Simulation summary

Within DFT-r2SCAN, the lanthanum nickel copper germanide La2NiCu3Ge4 (P-4m2, No. 115) is found to have a states at the Fermi level per eV per atom of its element (La 5d) of 0.59, a states at the Fermi level per eV per atom of its element (La 4f) of 0.090, a states at the Fermi level per eV per atom of its element (Ni 3d) of 0.80, a states at the Fermi level per eV per atom of its element (Cu 3d) of 0.13, a states at the Fermi level per eV per atom of its element (Ge 4s) of 0.045 and a states at the Fermi level per eV per atom of its element (Ge 4p) of 0.37.

the magnesium zirconium tin carbide MgZr4SnC2 (P-6m2, No. 187) was studied in DFT-r2SCAN, where its states at the Fermi level per eV per atom of its element (Zr 4d) equals 0.62, its states at the Fermi level per eV per atom of its element (Sn 5s) equals 0.015, its states at the Fermi level per eV per atom of its element (Sn 5p) equals 0.14 and its states at the Fermi level per eV per atom of its element (C 2p) equals 0.075.

CuAg9 intermetallic (Pmmm, No. 47) was studied in DFT-r2SCAN, where its states at the Fermi level per eV per atom of its element (Cu 3d) equals 0.085 and its states at the Fermi level per eV per atom of its element (Ag 4d) equals 0.040.

Within DFT-r2SCAN, Y8Co (P-62m) is found to have a states at the Fermi level per eV per atom of its element (Y 4d) of 0.62 and a states at the Fermi level per eV per atom of its element (Co 3d) of 0.33.

the magnesium iridium boride MgIr2B2 (I4/mmm, No. 139) was studied in DFT-r2SCAN, where its states at the Fermi level per eV per atom of its element (Ir 5d) equals 0.24 and its states at the Fermi level per eV per atom of its element (B 2p) equals 0.059.

TiCu (P4mm) was studied in DFT-r2SCAN, where its states at the Fermi level per eV per atom of its element (Ti 3d) equals 0.83 and its states at the Fermi level per eV per atom of its element (Cu 3d) equals 0.081.

Within DFT-r2SCAN, the sodium thallium cadmium fluoride Na2TlCdF8 (Pmmm, No. 47) is found to have a states at the Fermi level per eV per atom of its element (Tl 6s) of 0.001, a states at the Fermi level per eV per atom of its element (Tl 6p) of 0.006, a states at the Fermi level per eV per atom of its element (Cd 4d) of 0.39 and a states at the Fermi level per eV per atom of its element (F 2p) of 0.76.

Within DFT-r2SCAN, the cesium iridium oxide Cs5IrO6 (C2/m, No. 12) is found to have a states at the Fermi level per eV per atom of its element (Ir 5d) of 1.77 and a states at the Fermi level per eV per atom of its element (O 2p) of 0.55.